First-principles data

## cubic K3Bi (Fm-3m), on the lattice of K3Sb
r²SCAN results
mean NN distance: 3.663 Å
mean bond length between the Bi site and its 8 nearest neighbours: 3.663 Å

## Cu1 Y1 (Pm-3m, No. 221), keeping the YAg lattice
GGA-PBEsol results
mean NN distance: 3.101 Å
mean bond length between the Cu site and its 8 nearest neighbours: 3.101 Å

## B1 Ga1 P2 (R3m, No. 160), under +1.8% shear between [0001] and [1-100]
GGA-PBEsol results
mean NN distance: 2.066 Å
minimum first-shell distance around Ga: 2.244 Å
longest Ga–X distance (X = first-shell neighbor): 2.333 Å

## marcasite FeS2 (Pnnm), +3% uniaxial strain along [001], other dimensions held
GGA-PBEsol results
mean NN distance: 2.200 Å
minimum first-shell distance around Fe: 2.200 Å
longest Fe–X distance (X = first-shell neighbor): 2.243 Å

## alpha-MgH2 (P4_2/mnm, No. 136), under +2.25% shear between [001] and [100]
GGA-PBEsol results
mean NN distance: 1.925 Å
minimum first-shell distance around Mg: 1.925 Å
longest Mg–X distance (X = first-shell neighbor): 1.955 Å

## B1 Mn2 (I4/mcm, No. 140), keeping the Ni2B lattice
GGA-PBEsol results
mean NN distance: 2.117 Å
mean bond length between the Mn site and its 15 nearest neighbours: 2.440 Å

## RhIrAl2 (P4/mmm), on the lattice of RhNiAl2
GGA-PBEsol results
mean NN distance: 2.524 Å
mean bond length between the Ir site and its 8 nearest neighbours: 2.543 Å

## Mo2 Nb1 Ti1 (Cmmm, No. 65), keeping the NbWMo2 lattice
GGA-PBEsol results
mean NN distance: 2.715 Å
mean bond length between the Ti site and its 8 nearest neighbours: 2.725 Å

## Cd4 Se1 Te3 (P-4m2, No. 115), keeping the Hg4SeTe3 lattice
GGA-PBEsol results
mean NN distance: 2.767 Å
mean bond length between the Cd site and its 4 nearest neighbours: 2.784 Å

## Ga1 In1 N2 (R3m, No. 160), keeping the InAlN2 lattice
GGA-PBEsol results
mean NN distance: 1.968 Å
mean bond length between the Ga site and its 4 nearest neighbours: 1.970 Å

## Mg2 Sb2 Sr1 (P-3m1, No. 164), keeping the SrMg2Bi2 lattice
GGA-PBEsol results
mean NN distance: 3.015 Å
mean bond length between the Sb site and its 4 nearest neighbours: 2.918 Å

## Ag1 Mo1 (Pmma, No. 51), keeping the MoIr lattice
GGA-PBEsol results
mean NN distance: 2.614 Å
mean bond length between the Ag site and its 12 nearest neighbours: 2.744 Å

## Hg2 S1 Te1 (P3m1, No. 156), keeping the Cd2STe lattice
GGA-PBEsol results
mean NN distance: 2.600 Å
mean bond length between the Hg site and its 4 nearest neighbours: 2.676 Å

## C2 Si1 Ti1 (P-4m2, No. 115), biaxially strained by -3% in the (110) plane, cell otherwise fixed
GGA-PBEsol results
mean NN distance: 1.899 Å
minimum first-shell distance around Si: 1.859 Å
longest Si–X distance (X = first-shell neighbor): 1.883 Å

## rhombohedral Sb (R-3m), -2.25% biaxial strain in the (10-10) plane, other dimensions held
GGA-PBEsol results
mean NN distance: 2.901 Å
minimum first-shell distance around Sb: 2.901 Å
longest Sb–X distance (X = first-shell neighbor): 3.239 Å

## Ag1 Co2 W1 (P4/mmm, No. 123), keeping the TaCo2Ag lattice
GGA-PBEsol results
mean NN distance: 2.593 Å
mean bond length between the W site and its 12 nearest neighbours: 2.661 Å

## hcp Cd, uniaxially strained by +1.6% along [0001], zero transverse strain
GGA-PBEsol results
mean NN distance: 2.937 Å
minimum first-shell distance around Cd: 2.937 Å
longest Cd–X distance (X = first-shell neighbor): 3.332 Å

## rock-salt SrS (Fm-3m), +3.6% biaxial strain in the (001) plane, other dimensions held
GGA-PBEsol results
mean NN distance: 2.984 Å
minimum first-shell distance around S: 2.984 Å
longest S–X distance (X = first-shell neighbor): 3.092 Å

## bcc Na, biaxially strained by -1% in the (110) plane
GGA-PBEsol results
remark: doubtful
mean NN distance: 3.577 Å
minimum first-shell distance around Na: 3.577 Å
longest Na–X distance (X = first-shell neighbor): 3.628 Å

## N2 Si1 Zn1 (P3m1, No. 156), biaxially strained by +2% in the (0001) plane, cell otherwise fixed
GGA-PBEsol results
mean NN distance: 1.796 Å
minimum first-shell distance around Zn: 1.955 Å
longest Zn–X distance (X = first-shell neighbor): 2.111 Å

## α-GeTe, biaxially strained by +2.4% in the (0001) plane, cell otherwise fixed
r²SCAN results
mean NN distance: 2.849 Å
minimum first-shell distance around Te: 2.849 Å
longest Te–X distance (X = first-shell neighbor): 3.353 Å

## P1 S4 Y1 (I-4, No. 82), keeping the InPS4 lattice
GGA-PBEsol results
mean NN distance: 2.145 Å
mean bond length between the Y site and its 4 nearest neighbours: 2.640 Å

## Ag1 Li1 (I4_1/amd, No. 141), keeping the AgAl lattice
GGA-PBEsol results
mean NN distance: 2.813 Å
mean bond length between the Li site and its 12 nearest neighbours: 2.843 Å

## Al3 P1 Sb2 (P3m1, No. 156), keeping the Al3PAs2 lattice
GGA-PBEsol results
mean NN distance: 2.389 Å
mean bond length between the Sb site and its 4 nearest neighbours: 2.493 Å